DFT results

Ra<sub>2</sub>CdNpO<sub>6</sub> (space group #225); r2SCAN meta-GGA; total magnetic moment per atom: 0.00 μB per atom
FeCoPt<sub>2</sub> (space group #65); r2SCAN meta-GGA; total magnetic moment per atom: 1.52 μB per atom
Ti<sub>2</sub>NbFe<sub>9</sub> (space group #166); r2SCAN meta-GGA; total magnetic moment per atom: 1.48 μB per atom
Sr<sub>3</sub>Co<sub>4</sub>Si<sub>4</sub> (space group #217); r2SCAN meta-GGA; total magnetic moment per atom: 0.00 μB per atom
Ra<sub>2</sub>EuTeO<sub>6</sub> (space group #225); r2SCAN meta-GGA; total magnetic moment per atom: 0.70 μB per atom
ZrCo<sub>2</sub>GaAl<sub>4</sub> (space group #139); r2SCAN meta-GGA; total magnetic moment per atom: 0.06 μB per atom
Mn2Pd6Cu (space group Fmmm); r2SCAN meta-GGA; total magnetic moment per atom: 0.00 μB per atom
VCrP<sub>2</sub> (space group #26); r2SCAN meta-GGA; total magnetic moment per atom: 0.00 μB per atom
NaHgUBr6 (space group P-31c); r²SCAN+rVV10; total magnetic moment per atom: 0.00 μB per atom
NaCoRhF<sub>6</sub> (space group #149); r²SCAN+U; total magnetic moment per atom: 0.33 μB per atom
TlScVCl<sub>6</sub> (space group #163); r²SCAN+U+rVV10; total magnetic moment per atom: 0.00 μB per atom
CuMg<sub>14</sub>ZnO<sub>16</sub> (space group #47); r²SCAN+U; total magnetic moment per atom: 0.00 μB per atom
Ca3ZnMnO6 (space group R-3c); r²SCAN+U; total magnetic moment per atom: 0.00 μB per atom
BaAgPuTe<sub>3</sub> (space group #63); r²SCAN+rVV10; total magnetic moment per atom: 0.83 μB per atom
RbUTe<sub>2</sub>Cl (space group #11); r²SCAN+rVV10; total magnetic moment per atom: 0.40 μB per atom
Ti<sub>12</sub>MoSn<sub>3</sub> (space group #47); r2SCAN meta-GGA; total magnetic moment per atom: 0.00 μB per atom